First-principles data

According to r²SCAN, an O atom (bonded to 2 In and 1 Zn; 1.72 Å from the defect) at interstitial H (charge +1; as a hydroxyl; nearest metals Zn at 2.3 Å, Zn at 2.4 Å, Zn at 2.6 Å, In at 2.8 Å and Zn at 3.0 Å) in amorphous In-Ga-Zn oxide (In:Ga:Zn = 5:1:3) (remark: not checked against measurements; a learned potential made the glass; without the cell's charged background, about 0.2 eV higher per unit of positive charge; with the core hole its sign may differ) has a ΔEB(O 1s, initial state) with respect to the pristine-film O average of 0.09 eV and an initial-state contribution to the O 1s binding energy shift, referenced to the same atom with no defect present of 0.38 eV.
According to ωB97M-V//ωB97X-D3(BJ), gaseous Cr(C2H4)(CO)5 (name: pentacarbonyl(ethylene)chromium) has a carbon 2p content of the orbital containing the added electron in the fragmented negative ion of 40 %, a chromium 3d content of the orbital containing the added electron in the fragmented negative ion of 30 %, an oxygen 2p content of the orbital containing the added electron in the fragmented negative ion of 19 %, a contribution from outside the free atoms' occupied shells to the added electron's orbital in the fragmented anion of 6 % and a spatial extent (rms radius) of the excess-electron orbital in the fragmented anion of 2.0 Å.
At the r²SCAN level, Re migration along the hcp Ru (11-21)[1-100] symmetric tilt GB (remark: this method missed its lab check) shows a relative energy of substitutional Re, referenced to the most stable Re state there of 0.00 eV and a substitutional rhenium–ruthenium vacancy pair energy relative to the most stable rhenium state there of 1.85 eV.
According to r2SCAN+rVV10, rocksalt MgO with 2 Nb_Mg and 6 Li_Mg per 16 f.u. (lowest arrangement found, stress-free, space group Fmmm, pseudocubic axes a ≤ b ≤ c) (remark: this method missed its lab check) has a soft-mode frequency along the a axis of 185 1/cm, a wavenumber of the soft transverse optical phonon polarised along b of 204 1/cm, a soft-mode frequency ωs in the c direction of 204 1/cm, an a-axis soft-mode contribution normalized to the a-axis ionic dielectric constant of 0.17, a relative contribution of the soft mode to the lattice dielectric constant along b of 0.14 and a soft-mode fraction of the ionic dielectric tensor component ε_ion,cc of 0.14.
According to r2SCAN+rVV10//rev-vdW-DF2, the reaction CH3OH* → CH3O* + H* on Ir(111) precovered with 1.9 hfac per nm² (1.61 nm² cell, hfac: hexafluoroacetylacetonate) (remark: the same calculation in rev-vdW-DF2 missed its lab check on clean surfaces' barriers; the barrier may be too high, as the path starts above the reactants' lowest state) has a forward barrier Ea,fwd, referenced to the adsorbed reactant of 1.11 eV and a reverse activation barrier from the separately adsorbed products of 0.71 eV.
At the r²SCAN level, Cl trapped at a vacancy of W in WSi2 (space group I4/mmm) (Cl next to 5 Si) shows a lowest of the three local vibrational mode energies of Cl (host atoms fixed) of 29 meV, an energy quantum of the second-highest of the three localised chlorine vibrations with the host held fixed of 29 meV and a ħω_max of the three Cl modes (fixed host) of 50 meV.
At the HSE06 on r2SCAN geometries level, a Ga atom (bonded to 4 O; 3.67 Å from the defect) at interstitial H (charge -1; as a hydroxyl; nearest metals Ga at 2.5 Å, Ga at 2.6 Å, Zn at 2.6 Å, Zn at 2.9 Å and Zn at 3.4 Å) in amorphous Ga-Zn-O with Ga:Zn = 1:1 (remark: such values missed their lab check; a learned potential made the glass; metals trap two of the electrons; includes a lasting rearrangement of the glass) shows a NQCC C_Q for Ga-71 of 17.0 MHz.
At the ωB97M-V//r2SCAN+rVV10 level, the ligand transfer F* + SnCl4 → Cl* + SnFCl3, which hands Cl to a top Zn atom (originally bonded to 5 F) on (110) surface of ZnF2 (1.65 nm² cell) (remark: not checked against measurements) shows an adsorption energy of the reactant in the initial state, negative when bound of -1.33 eV, a ΔE from separated reactants to adsorbed products, prior to desorption of -1.70 eV and a ΔE_rxn (separated reactants → separated products, lowest-energy surface configuration found) of 0.07 eV.
At the DD-r2SCAN + one-dimensional multiphonon theory with HSE06 coupling level, Zn on Ti's site in anatase TiO2 (space group I41/amd) (net spin 2 μB at charge +2 and 1 μB at charge +1) (remark: the same atoms are lower as another defect; the host also self-traps holes; from an extrapolated curve; such values missed their lab check badly, and real capture can be far faster) shows a direct NMP hole capture cross section, 300 K, charge state +1 of 6.6e-16 cm².
At the r2SCAN-D4/SMD//B3LYP-D4 level, the aqueous cleavage of the Si-N bond of Si(NH2)F2-N(SiH3)2 (a cluster model of silicon nitride) by F⁻ with NH4⁺ (3 further explicit waters, etchant at 1 mol/L, its parts already together, associative path) (remark: this method missed its lab check) shows a Gibbs free energy of association of the separated reactants into the reactant complex at 25 °C of 23.2 kJ/mol, a Gibbs free energy of the first intermediate (adduct) relative to the separated reactants at 25 °C of -14.0 kJ/mol, a Gibbs free energy of the second transition state (H transfer) relative to the separated reactants at 25 °C of -4.8 kJ/mol, a Gibbs energy ΔG of the 2nd intermediate (addition complex) relative to the infinitely separated reactants at 25 °C of -8.2 kJ/mol, a TS3 free energy relative to the reactants at infinite separation (Si-O bond-forming step with H transfer, T = 25 °C) of 7.1 kJ/mol and a G_rel of the 3rd intermediate (adduct, T = 25 °C, zero at isolated reactants) of -48.9 kJ/mol.
At the PBEsol + non-self-consistent spin-orbit coupling on rescaled r2SCAN geometries level, a self-supporting film (orientation (001), thickness 1.14 nm) of tantalum phosphide (space group I41md, #109) (8 atomic layers, unlike faces with the top one Ta-terminated, with 9 F atoms/nm² adsorbed in an ordered layer on the top face, 300 K, current along the less conductive in-plane <100> axis) (remark: not checked against measurements) shows a ballistic conductance normalised to width of 3.60 G₀/nm, a Sharvin conductance per unit area of 0.246 ×10¹⁵ S/m², a per-area ballistic conductance ratio (G/A)/(G/A)_bulk of 6.89 and a conductivity ratio σ/σ_bulk assuming equal, constant relaxation times of 5.54.
At the RPBE//rev-vdW-DF2 level, the reaction Ru(C6H6)(chd)* → Ru(chd)* + C6H6* on Al-terminated RuAl(100) precovered with 14.9 Al per nm² (1.61 nm² cell, chd: 1,3-cyclohexadiene) (remark: the barrier may be too high, as the path starts above the reactants' lowest state; the layer is metastable; DFT didn't follow the whole path) shows an apparent activation energy relative to the gas-phase reactant of 1.92 eV.